{"compound": "BaLa2CoO5", "space_group": "Immm", "method": "r2SCAN", "T_ord (mean field) [K]": 271, "θCW [K]": -266, "magnon band width [meV]": 49, "spin-wave velocity vsw (maximum) [km/s]": 29, "slowest spin-wave velocity vsw [km/s]": 0.78}
{"compound": "VSb2", "space_group": "C2/m", "method": "r2SCAN", "DOS at the Fermi level (SOC included) [per eV per atom]": 0.19}
{"compound": "SnPtRh2Sc4", "space_group": "R-3m, no. 166", "method": "r2SCAN", "ratio of absorption cross-section to particle volume for a small sphere suspended in water at wavelengths of 400 to 700 nm [μm²/μm³]": 20, "ratio of absorption cross-section to particle volume for a small sphere suspended in water at wavelengths of 700 to 1350 nm [μm²/μm³]": 7.5}
{"compound": "Pt4Y2P3", "space_group": "I-4m2, no. 119", "method": "r2SCAN", "DOS(EF) [per eV per atom]": 0.25}